DFT results

formula; space group; system; theory; remark; result
AlGa3As2Sb2; No. 25; neutral antisite arsenic on the gallium sublattice (As(Ga)) (site 3 of 3), cell size N_atoms = 32; PBE; -; "mean outward shift of the defect site's first shell of neighbours 0.099 Å; largest shift of a host atom 0.142 Å"
InBi2Sb3Te9; No. 8; 2D sheet, 1L nanosheet; PBE+D3(BJ); -; energy of formation -0.09 eV per atom
PbLiOI; No. 12; neutral iodine self-interstitial (I(i)), 24-atom simulation cell, with respect to the elemental phases; optB88-vdW; doubtful: it includes the strain energy of another functional's geometry; defect formation energy 0.46 eV
FeLiF4; No. 65; -; PET-OMat-S (machine-learned potential); not the ground state; lowest optical phonon at the zone centre (negative if imaginary) 33.16 cm⁻¹